{"compound": "gas-phase reaction TiHI₃ + H₂ → TiH₂I₂ + HI", "method": "ωB97X-D3(BJ)", "d(Ti-I) for the reacting bond of reactant 1 [Å]": 2.49, "Ti–I Mayer bond order in the first reactant (reacting bond)": 1.28, "q_Hirshfeld(Ti) in the first reactant [e]": 0.24, "d(H–H) of the reacting bond in the second reactant [Å]": 0.76, "H-H Mayer bond order (reacting bond, second reactant)": 1.00}